Computed values

TaAs (space group F-43m) was studied in MACE-MPA-0 (machine-learned potential), where its E_form equals 0.51 eV/atom.
In3Ga2AlP6 (space group P3m1) was studied in DFT-PBEsol, where its E_form equals -0.30 eV/atom.
MoReS₄ (space group #164) was studied in r²SCAN+rVV10 (remark: doubtful: it includes the strain energy of another functional's geometry), where its E_form equals -0.71 eV/atom.
EuRh2Sn4 (space group Cmcm) was studied in PBE+U, where its E_form equals -0.55 eV/atom.
Within PW91, RhCo (space group P-3m1) is found to have an E_form of 0.07 eV/atom.
Within DFT (LDA), Cl₂MoP₂W (space group #187) is found to have an E_form of -0.38 eV/atom.
Within DFT-r2SCAN, As₄Ge₂MgSn (space group #8) is found to have an E_form of 0.10 eV/atom.
Within DFT-r2SCAN, Ba₃Hf₂O₁₂SrZr₂ (space group #107) (remark: doubtful: it includes the strain energy of another functional's geometry) is found to have an E_form of -3.62 eV/atom.
BaLiP (space group #189) was studied in DFT-PBE (remark: doubtful: it includes the strain energy of another functional's geometry), where its E_form equals -0.87 eV/atom.
Within MACE-MPA-0 (machine-learned potential), RuS₆Sr₂Ti (space group #87) is found to have an E_form of -1.17 eV/atom.
Within DFT-r2SCAN, AsMoP₃W (space group #8) is found to have an E_form of -0.40 eV/atom.
AgInSe₂ (space group #166) was studied in DFT-PBE (remark: doubtful: it includes the strain energy of another functional's geometry), where its E_form equals -0.31 eV/atom. Experiment gives AgInSe2 (I-42d) a formation enthalpy of -241.8 kJ/mol, or -0.6265 eV/atom.
Fe₃O₆Ti (space group #146) was studied in DFT-PBEsol, where its E_form equals -1.78 eV/atom.
YGa2AlN4 (space group Pm) was studied in DFT-PBE (remark: doubtful: it includes the strain energy of another functional's geometry), where its E_form equals -0.85 eV/atom.
C₂TaZr (space group #156) was studied in PET-OMat-S (machine-learned potential), where its E_form equals -0.82 eV/atom.
3C-BaO₃Ru was studied in DFT-r2SCAN, where its E_form equals -2.06 eV/atom.